First-principles data

Task: estimate the r2SCAN meta-GGA result for Ca$_{3}$Ir$_{4}$Al$_{7}$ [C2/m].
Answer: colour CIELAB (L*) 79, colour CIELAB (a*) 4, colour CIELAB (b*) 1 and colour CIELAB (C*) 4

Q: What does r2SCAN meta-GGA give for Co$_{3}$GaAl$_{2}$ [P4/mmm]?
A: The mean Bader basin volume (Co) is 15.8 Å³, the mean Bader basin volume (Ga) is 11.5 Å³ and the mean Bader basin volume (Al) is 5.0 Å³.

Task: estimate the r2SCAN meta-GGA result for ErCuP$_{2}$ [Pnma].
Answer: reflectance (450 nm) 44 %, reflectance (550 nm) 44 %, reflectance (633 nm) 42 % and reflectance (650 nm) 42 %

Q: What does r2SCAN meta-GGA give for the 121Sb Mössbauer spectrum of Ti2Pd8Sb [C2/m]?
A: The isomer shift against InSb (Sb) is 0.93 mm/s, the quadrupole coupling (Sb) is 4.23 mm/s, the field gradient Vzz (Sb) is -9.65 ×10²¹ V/m² and the field gradient's asymmetry (Sb) is 0.73.

Q: What does r2SCAN meta-GGA give for Zr$_{4}$InBi$_{2}$ [I-42d]?
A: The mean Bader charge (Zr) is 1.08 e, the mean Bader charge (In) is -1.41 e and the mean Bader charge (Bi) is -1.45 e.

Q: What does r2SCAN meta-GGA give for PbLu$_{2}$S$_{4}$ [Pnma]?
A: The field gradient Vzz (Pb) is -6.00 ×10²¹ V/m² and the field gradient's asymmetry (Pb) is 0.54.

Task: estimate the r2SCAN meta-GGA result for Mo$_{6}$GaSi [Pm-3].
Answer: bulk modulus 254 GPa

Q: What does r²SCAN+U give for Ca$_{3}$Mn$_{2}$Si$_{4}$O$_{14}$ [C2/c]?
A: The shear modulus is 38.6 GPa, the Young's modulus is 102 GPa, the Poisson ratio is 0.33, the density is 3.46 g/cm³, the hydrostatic bulk modulus is 97.2 GPa and the universal anisotropy index is 1.7.

Task: estimate the r2SCAN meta-GGA result for Ca$_{2}$Ni$_{3}$PdGe$_{4}$ [P-4m2].
Answer: mean Bader charge (Ca) 1.40 e, mean Bader charge (Ni) -0.42 e, mean Bader charge (Pd) -0.66 e and mean Bader charge (Ge) -0.22 e

Task: estimate the r2SCAN meta-GGA result for La$_{4}$CuSi$_{3}$ [Pmm2].
Answer: field gradient Vzz (Cu) 6.24 ×10²¹ V/m², field gradient's asymmetry (Cu) 0.61, quadrupole coupling size (Cu) 33.2 MHz and highest NQR line (Cu) 17.6 MHz

Q: What does r2SCAN meta-GGA give for KBaLaF$_{6}$ [P-6]?
A: The hole mass (in the ab plane) is 11 m_e and the hole mass (along c) is 8.5 m_e.

Q: What does r²SCAN+rVV10 give for AsOCl [C2]?
A: The hole mass (along b) is 0.97 m_e, the hole mass (at 14° from a) is 1.1 m_e and the hole mass (at 14° from the normal to the ab plane) is 5.0 m_e.

Task: estimate the r2SCAN meta-GGA result for CaRu$_{2}$GeC [Cmcm].
Answer: permittivity at 633 nm (ε1) 0.20 and permittivity at 633 nm (ε2) 13

Q: What does r2SCAN meta-GGA give for Y$_{3}$Au$_{2}$In$_{3}$ [P-62m]?
A: The colour CIELAB (L*) is 77, the colour CIELAB (a*) is 9, the colour CIELAB (b*) is 4 and the colour CIELAB (C*) is 10.

Task: estimate the r²SCAN+U result for CaPbCoF$_{6}$ [P-31c].
Answer: distance to the next valence band of its spin 0.00 eV

Q: What does HSE06 hybrid DFT give for Nd(IO$_{3}$)$_{3}$ [P2$_{1}$/c] (remark: 4f levels left out)?
A: The calculated least direct gap is 4.91 eV, the calculated band gap with spin-orbit coupling is 4.82 eV and the calculated least direct gap with spin-orbit coupling is 4.82 eV.

Task: estimate the r2SCAN meta-GGA result for SrAg$_{2}$Ga$_{2}$ [P4/nmm].
Answer: states at the Fermi level 0.46 per eV per atom

Task: estimate the r2SCAN meta-GGA result for RhPd$_{6}$Au [P4/mmm].
Answer: net magnetic moment 0.45 μB/atom

Q: What does r2SCAN meta-GGA give for Y$_{5}$Ga$_{2}$ [C2/c]?
A: The elastic constant (C44) is 36.6 GPa, the elastic constant (C55) is 43.2 GPa, the elastic constant (C66) is 23.2 GPa, the elastic constant (C15) is 2.4 GPa, the elastic constant (C25) is -1.4 GPa and the elastic constant (C35) is 4.2 GPa.

Task: estimate the r²SCAN+rVV10 result for SnHgAg2Te4 [I-42m].
Answer: absorption of a small sphere in water (400 to 700 nm) 9.3 μm²/μm³ and absorption of a small sphere in water (700 to 1350 nm) 4.6 μm²/μm³

Q: What does r2SCAN meta-GGA give for MgAgGa$_{2}$ [C2/c]?
A: The field gradient Vzz (Ga) is 4.70 ×10²¹ V/m², the field gradient's asymmetry (Ga) is 0.94, the quadrupole coupling size (Ga) is 19.5 MHz and the highest NQR line (Ga) is 11.1 MHz.

Task: estimate the r2SCAN meta-GGA result for Mg4In5Bi [Pmmm] (remark: elastically unstable).
Answer: elastic constant (C11) 65.5 GPa, elastic constant (C12) 32.2 GPa, elastic constant (C13) 39.8 GPa, elastic constant (C22) 66.7 GPa, elastic constant (C23) 35.7 GPa and elastic constant (C33) 59.6 GPa

Q: What does r2SCAN meta-GGA give for Li$_{8}$RhO$_{6}$ [R-3]?
A: The energy above hull is 8 meV/atom, the cohesive energy is 4.16 eV/atom and the density is 3.41 g/cm³.

Task: estimate the r2SCAN meta-GGA result for Na$_{4}$V$_{2}$O$_{7}$ [C2/m].
Answer: nearest neighbours (V–O) 1.68 Å and nearest neighbours (Na–O) 2.21 Å